Calculated properties

| formula | space group | case | method | remark | result |
|---|---|---|---|---|---|
| Al₂Au₂U(110) surface | Cmme | d_slab = 4.3 Å | DFT-PBEsol | not the ground state | D(E) averaged from about 0.2 eV below to about 0.2 eV above E_F 1.912 states/eV per atom; spin polarization near E_F 58.17 % |
| Zn₃Ag₂Au₆(100) surface | C2/m | d_slab = 4.6 Å | DFT-HSE06 | - | D(E) averaged from about 0.2 eV below to about 0.2 eV above E_F 0.217 states/eV per atom |
| Ag₂RhSr₄ | C2/m | - | DFT-HSE06 | - | D(E) averaged from about 0.2 eV below to about 0.2 eV above E_F 0.512 states/eV per atom |
| PdSrP(100) surface | I4₁md | d_slab = 6.3 Å | DFT-HSE06 | - | D(E) averaged from about 0.2 eV below to about 0.2 eV above E_F 0.588 states/eV per atom |